Computed values

Formula; Symmetry; System; Functional; Magnetization M [μB per atom]
MnCoPt2Pd2Ni2; Pmmm; superlattice with 2/2 periodicity; DFT (PBEsol); 1.01